We ran DFT (r2SCAN) on the (1 1 0) surface plane of InSb (indium antimonide) (11.6 Å thick layer) and found that its γ_surf is 0.45 J/m2.
We ran DFT-PBEsol on the (11-20) surface of Cs2PdC2 (space group P-3m1) (11.5 Å film) and found that its E_vac − E_CBM is 1.10 eV.